{"compound": "tetragonal Pd5InAs", "space_group": "P4/mmm", "system": "geometry optimized at the r²SCAN level", "method": "r2SCAN + Boltzmann transport with a constant mean free path", "remark": "this method missed its lab check; a component's sign depends on the scattering that is assumed; the bands' parts of the mean Hall coefficient nearly cancel, so unequal scattering could change even its sign", "low-field ordinary Hall constant at 295 K for a field applied along the a direction (positive if hole-like) [×10⁻¹⁰ m³/C]": -2.94, "295 K low-field ordinary Hall coefficient (B along c, electrons negative, holes positive) [×10⁻¹⁰ m³/C]": 5.94, "directional mean of the ordinary Hall coefficient for ωcτ ≪ 1 at 295 K (RH < 0 for electrons) [×10⁻¹⁰ m³/C]": 0.022}
{"compound": "clean Ir(111)", "system": "surface Ir atom (bonded to 9 Ir, and to In of the adsorbate; level with the adsorbate-free surface's top heavy atom; one of 3 alike) beside reacted InCl3 (split into Cl2In (on Ir) and Cl (on Ir)), surface coverage 0.98 nm⁻²", "method": "r2SCAN+rVV10", "remark": "other products may be lower", "length of the shortest iridium–iridium bond [angstrom]": 2.64, "maximum Ir–Ir bond length [angstrom]": 2.78, "r(Ir_surf–In_ads) [angstrom]": 2.68}
{"compound": "Lu-doped antipolar orthorhombic Pbca Hf0.5Zr0.5O2 with 12.5% Lu on the cation sites and 3.12% charge-compensating O vacancies on the O sites", "system": "fully relaxed, single Hf14Zr14Lu4O62 SQS", "method": "PBEsol", "remark": "not checked against measurements", "min(apc, bpc, cpc) [angstrom]": 5.055, "intermediate pseudocubic lattice constant [angstrom]": 5.100, "maximum pseudocubic lattice parameter [angstrom]": 5.227}
{"compound": "GeH4 on clean monoclinic HfO2(-111)", "system": "not dissociated, surface concentration 0.76E14 cm-2", "method": "r2SCAN+rVV10", "shortest bond from adsorbate H to surface Hf [angstrom]": 2.43, "maximum adsorption-induced Ge–H bond length change [angstrom]": 0.016}
{"compound": "gas-phase dissociative electron attachment e⁻ + nBuNH2 → nPr + CH2NH2⁻", "system": "parent molecule: butylamine", "method": "B2GP-PLYP-D3(BJ)//ωB97X-D3(BJ)", "remark": "not checked against measurements", "thermochemical onset at 0 K [eV]": 3.96}
{"compound": "OH-terminated amorphous SiO2 (4.1 OH nm⁻²)", "system": "N atom (in C12H31MoN4; bonded to C and Mo; accepting an H bond from O; one of 2 alike) of reacted Mo(NtBu)2(NMe2)2 (turned into C12H31MoN4 (with H from the slab, on O)), surface coverage 0.34 nm⁻²", "method": "HSE06 ΔSCF on r2SCAN+rVV10 geometries", "remark": "its lab check passed, but had no case like this; one small patch, and a learned potential made the glass; the surface is metastable, as it has a lower form; other products may be lower", "N 1s binding energy (referenced to the vacuum level of the adsorbate-free surface, calibrated to one measured line) [eV]": 402.38}
{"compound": "zincblende carborundum", "system": "substitutional La impurity at the Si site, atoms exchanged with reservoirs of the pure elements", "method": "r2SCAN with HSE06 band edges", "remark": "not converged with the cell's size; not checked against measurements", "formation energy for EF in the middle of the band gap [eV]": 6.27, "most stable charge state with the Fermi level at midgap [e]": 0.00}
{"compound": "4H-SiC substrate with its polar faces covered by nitrided SiO2", "system": "C atom (bonded to 1 C at 1.67 Å and 4 Si at 1.78 to 1.89 Å; 1.7 Å from the defect's centre; 1.7 Å into the 4H-SiC from the interface at the Si face (0001) of 4H-SiC) at a C dangling bond (backed by three Si, a C adatom over a second-layer C) (charge +1; at the interface at the Si face (0001) of 4H-SiC) in a stack", "method": "r2SCAN ΔSCF on HSE06 geometries", "remark": "atoms' shifts narrowly missed their lab check; one small model of the interface", "C 1s XPS chemical shift from the mean binding energy in the defect-free 4H-SiC interior [eV]": 0.96}